DFT (PBEsol) predicts that SrBiO2Cl (Cmcm) has an elastic Debye temperature θ_D of 202.4 K. Experimentally, GaAs (zincblende, F-43m) has a Debye temperature of 344 K (300 K). GFN1-xTB (tight binding) predicts that GaAs (gallium arsenide) (P63/mmc) has an elastic Debye temperature θ_D of 200.3 K. r²SCAN+D4 gives GaAlSb2 (P3m1) an elastic Debye temperature θ_D of 279.2 K. DFT (PBE) gives Rb2P3 (Fmmm) an elastic Debye temperature θ_D of 181.1 K. PET-OMAD-S (machine-learned potential) predicts that Ga5AlAs6 (Cm) has an elastic Debye temperature θ_D of 312.2 K. PET-OMAD-S (machine-learned potential) predicts that Ga5P4As (Cm) has an elastic Debye temperature θ_D of 381.2 K. DFT (PBE) gives LiGaS2 (R3m) an elastic Debye temperature θ_D of 273.2 K. DFT-LDA gives InGaAsSb (Pmm2) an elastic Debye temperature θ_D of 250.6 K.